First-principles data

* Al₄Ru₃Zn (P4/mmm, No. 123): r²SCAN elastic shear modulus 105 GPa, Young's modulus E 264 GPa, Poisson's ratio 0.26, calculated density 7.32 g cm⁻³, bulk modulus of elasticity 184 GPa, elastic anisotropy (universal index) 0.17
* AgGa₅Te₈ (C2, No. 5): r²SCAN+rVV10 elastic shear modulus 19.8 GPa, Young's modulus E 50.0 GPa, Poisson's ratio 0.27, calculated density 5.71 g cm⁻³, bulk modulus of elasticity 35.5 GPa, elastic anisotropy (universal index) 0.72
* BiTaTi (P4/nmm, No. 129): r²SCAN+rVV10 elastic shear modulus 25.9 GPa, Young's modulus E 68.3 GPa, Poisson's ratio 0.32, calculated density 11 g cm⁻³, bulk modulus of elasticity 58.1 GPa, elastic anisotropy (universal index) 1.3
* CaCoPN (P4/nmm): r²SCAN elastic shear modulus 90.1 GPa, Young's modulus E 224 GPa, Poisson's ratio 0.24, calculated density 4.55 g cm⁻³, bulk modulus of elasticity 146 GPa, elastic anisotropy (universal index) 0.21
* Cu2ZrTe3 (C2/m): r²SCAN+rVV10 elastic shear modulus 25.7 GPa, Young's modulus E 65.5 GPa, Poisson's ratio 0.28, calculated density 6.70 g cm⁻³, bulk modulus of elasticity 47.5 GPa, elastic anisotropy (universal index) 0.36
* BiInMn₂O₆ (R3, No. 146): r²SCAN+U elastic shear modulus 63.6 GPa, Young's modulus E 166 GPa, Poisson's ratio 0.31, calculated density 7.39 g cm⁻³, bulk modulus of elasticity 137 GPa, elastic anisotropy (universal index) 0.22
* F₄O₂Zn₂ (C2/m, No. 12): r²SCAN+rVV10 elastic shear modulus 15.4 GPa, Young's modulus E 40.0 GPa, Poisson's ratio 0.30, calculated density 3.93 g cm⁻³, bulk modulus of elasticity 24.5 GPa, elastic anisotropy (universal index) 5.0
* inverse perovskite AlCSc₃: r²SCAN elastic shear modulus 90.4 GPa, Young's modulus E 211 GPa, Poisson's ratio 0.17, calculated density 3.16 g cm⁻³, bulk modulus of elasticity 106 GPa, elastic anisotropy (universal index) 0.01
* P₃Te₄Y₈Zn (R3̄m, No. 166): r²SCAN+rVV10 elastic shear modulus 44.5 GPa, Young's modulus E 111 GPa, Poisson's ratio 0.25, calculated density 5.51 g cm⁻³, bulk modulus of elasticity 73.3 GPa, elastic anisotropy (universal index) 1.0
* TiNb2Si2 (P4/mbm): r²SCAN elastic shear modulus 134 GPa, Young's modulus E 325 GPa, Poisson's ratio 0.22, calculated density 6.20 g cm⁻³, bulk modulus of elasticity 191 GPa, elastic anisotropy (universal index) 0.06
* AgGaLa₂ (P4/mmm, No. 123): r²SCAN elastic shear modulus 18.9 GPa, Young's modulus E 50.8 GPa, Poisson's ratio 0.34, calculated density 6.88 g cm⁻³, bulk modulus of elasticity 53.7 GPa, elastic anisotropy (universal index) 0.96
* Ba7Ga(BO3)6 (R-3): r²SCAN elastic shear modulus 27.1 GPa, Young's modulus E 71.8 GPa, Poisson's ratio 0.33, calculated density 4.89 g cm⁻³, bulk modulus of elasticity 66.7 GPa, elastic anisotropy (universal index) 0.18
* Ba₂HfMnSe₅ (Cmc2₁, No. 36): r²SCAN+rVV10 elastic shear modulus 22.6 GPa, Young's modulus E 57.7 GPa, Poisson's ratio 0.28, calculated density 5.96 g cm⁻³, bulk modulus of elasticity 42.1 GPa, elastic anisotropy (universal index) 0.54
* CeLiO₂ (P2₁/c, No. 14): r²SCAN+U elastic shear modulus 54.8 GPa, Young's modulus E 141 GPa, Poisson's ratio 0.29, calculated density 5.85 g cm⁻³, bulk modulus of elasticity 106 GPa, elastic anisotropy (universal index) 0.62
* BaCa₃Rh (P6₃/mmc, No. 194): r²SCAN elastic shear modulus 11.3 GPa, Young's modulus E 27.1 GPa, Poisson's ratio 0.20, calculated density 3.13 g cm⁻³, bulk modulus of elasticity 14.8 GPa, elastic anisotropy (universal index) 0.17
* Ge₃Te₄ (C2/m, No. 12): r²SCAN+rVV10 elastic shear modulus 21.0 GPa, Young's modulus E 54.3 GPa, Poisson's ratio 0.29, calculated density 6.26 g cm⁻³, bulk modulus of elasticity 43.8 GPa, elastic anisotropy (universal index) 0.41
* ZrPd2Zn (Pmmn): r²SCAN elastic shear modulus 43.2 GPa, Young's modulus E 119 GPa, Poisson's ratio 0.37, calculated density 9.55 g cm⁻³, bulk modulus of elasticity 158 GPa, elastic anisotropy (universal index) 0.80
* WC-type SeZr: r²SCAN elastic shear modulus 77.7 GPa, Young's modulus E 193 GPa, Poisson's ratio 0.24, calculated density 7.02 g cm⁻³, bulk modulus of elasticity 124 GPa, elastic anisotropy (universal index) 0.79
* CoYZn (C2/m, No. 12): r²SCAN elastic shear modulus 28.0 GPa, Young's modulus E 75.7 GPa, Poisson's ratio 0.35, calculated density 6.55 g cm⁻³, bulk modulus of elasticity 84.4 GPa, elastic anisotropy (universal index) 0.99
* CoInZn (Pmmm, No. 47): r²SCAN elastic shear modulus 54.2 GPa, Young's modulus E 136 GPa, Poisson's ratio 0.26, calculated density 7.78 g cm⁻³, bulk modulus of elasticity 91.6 GPa, elastic anisotropy (universal index) 0.45
* AlHfTi₄ (Cmmm, No. 65): r²SCAN elastic shear modulus 48.2 GPa, Young's modulus E 125 GPa, Poisson's ratio 0.29, calculated density 6.20 g cm⁻³, bulk modulus of elasticity 100 GPa, elastic anisotropy (universal index) 2.0
* Ba5Ga2Se8 (Cmce): r²SCAN+rVV10 elastic shear modulus 20.7 GPa, Young's modulus E 52.3 GPa, Poisson's ratio 0.26, calculated density 5.40 g cm⁻³, bulk modulus of elasticity 36.8 GPa, elastic anisotropy (universal index) 0.17
* Cr₂MoO₆V (R3, No. 146): r²SCAN+U elastic shear modulus 89.0 GPa, Young's modulus E 235 GPa, Poisson's ratio 0.32, calculated density 5.55 g cm⁻³, bulk modulus of elasticity 221 GPa, elastic anisotropy (universal index) 0.25
* As₄CoIr₃La₂ (P4̄m2, No. 115): r²SCAN elastic shear modulus 57.5 GPa, Young's modulus E 152 GPa, Poisson's ratio 0.33, calculated density 10.9 g cm⁻³, bulk modulus of elasticity 145 GPa, elastic anisotropy (universal index) 0.13
* TaNb2W5 (I4/mmm): r²SCAN elastic shear modulus 103 GPa, Young's modulus E 274 GPa, Poisson's ratio 0.33, calculated density 16.1 g cm⁻³, bulk modulus of elasticity 267 GPa, elastic anisotropy (universal index) 0.19
* CrPt₁₂Y₃ (P4/mmm, No. 123): r²SCAN elastic shear modulus 75.1 GPa, Young's modulus E 200 GPa, Poisson's ratio 0.33, calculated density 16.6 g cm⁻³, bulk modulus of elasticity 196 GPa, elastic anisotropy (universal index) 0.29
* In₂PdYb (Cmcm, No. 63): r²SCAN elastic shear modulus 29.2 GPa, Young's modulus E 77.4 GPa, Poisson's ratio 0.33, calculated density 9.48 g cm⁻³, bulk modulus of elasticity 74.4 GPa, elastic anisotropy (universal index) 0.94
* AgCa₂In (Pmma, No. 51): r²SCAN elastic shear modulus 11.6 GPa, Young's modulus E 31.6 GPa, Poisson's ratio 0.37, calculated density 4.72 g cm⁻³, bulk modulus of elasticity 39.2 GPa, elastic anisotropy (universal index) 22
* CaMgAu2 (R-3m): r²SCAN elastic shear modulus 23.4 GPa, Young's modulus E 60.4 GPa, Poisson's ratio 0.29, calculated density 8.62 g cm⁻³, bulk modulus of elasticity 40.7 GPa, elastic anisotropy (universal index) 1.0
* Al₃IrY₄ (Pmm2, No. 25): r²SCAN elastic shear modulus 32.2 GPa, Young's modulus E 83.7 GPa, Poisson's ratio 0.30, calculated density 5.44 g cm⁻³, bulk modulus of elasticity 67.4 GPa, elastic anisotropy (universal index) 1.5
* Cs2Zn(SO4)2·6H2O (P21/c): r²SCAN elastic shear modulus 9.5 GPa, Young's modulus E 25.5 GPa, Poisson's ratio 0.34, calculated density 2.90 g cm⁻³, bulk modulus of elasticity 26.8 GPa, elastic anisotropy (universal index) 0.96; vs observed: density = 2.8753 g/cm³ (293 K)
* HfTi2Ir (Immm): r²SCAN elastic shear modulus 71.1 GPa, Young's modulus E 185 GPa, Poisson's ratio 0.30, calculated density 11.3 g cm⁻³, bulk modulus of elasticity 155 GPa, elastic anisotropy (universal index) 0.36